crystal, symmetry, case, functional, density of states within about 0.4 eV of the Fermi level [states/eV per atom]
Ba2TiRuO6, P4/mmm, "neutral Ru vacancy, 40-atom cell", DFT-r2SCAN, 0.386
LaRh2GaGe, I4mm, "Sn substituting for Ga, 1 in 5", HSEsol, 0.358
MgZr₆Sn, P6̄m2, "Pb_Sn, substituted fraction x = 1/6", WC, 0.960
V₂MoRu, P4/mmm, "neutral Vac_V, 32-atom simulation cell", vdW-DF2, 0.737